First-principles data

scandium gallium oxide (ScGaO3) in P6_3/mmc / LDA / calculated E_gap 2.26 eV
GaIn5P2As4 in P4mm, 3 GPa / HSE06 / calculated E_gap 0.00 eV
USiS in P4/nmm, +2.4% biaxial strain parallel to (001), zero out-of-plane strain / PBEsol+SOC / calculated E_gap 0.00 eV
Pt2SnS2Se4 in P-3m1 / r²SCAN+D3(BJ) (remark: doubtful: the gap is so narrow that the bands may be crossed or inverted) / calculated E_gap 0.04 eV
SrPb4Te2Se3 in Cm / HSE06 / calculated E_gap 1.52 eV
SiMnSe4 in C2/m, +0.5% (100) biaxial strain / optB86b-vdW / calculated E_gap 0.00 eV
platinum vanadium molybdenum sulfide (PtVMoS6) in Cm / rev-vdW-DF2 / calculated E_gap 0.00 eV
Na6AsPS8 in Pm, +2% uniaxial strain along [001], other dimensions held / HSE06 / calculated E_gap 3.40 eV